DFT (PBEsol) gives a neutral Ga vacancy in zinc-blende GaAs (F-43m) (32-atom cell) (remark: doubtful: the moment doesn't fit the electron count, so bands are partly filled on this k-mesh) a net spin magnetic moment per cell of 1.65 Bohr magnetons and a highest spin magnetic moment among all atomic sites of 0.085 Bohr magnetons.
DFT (PBEsol) predicts that the neutral B_i defect in C15 ZrMo2 (24-atom cell) has a density of states N(E) averaged over approximately E_F ± 0.4 eV of 0.674 states/eV per atom.